Computed values

Within PBEsol+D3(BJ), the Al(110) surface (Fm3̄m) (film 8.5 angstroms in thickness) is found to have an electron work function of 3.93 eV. In the lab, it shows a work function of 4.28 eV (fcc, (110) face).